{"formula": "BSF", "sg": "P21/m", "xc": "r2SCAN+D3(BJ)", "calculated smallest direct gap [eV]": 3.402}